formula	space group	functional	result
Cs$_{2}$HgCl$_{4}$	Pnma	r²SCAN0	calculated min. direct gap 5.39 eV
BaHgSe2	Pmc21	r²SCAN+D4	formation energy per atom -1.36 eV atom⁻¹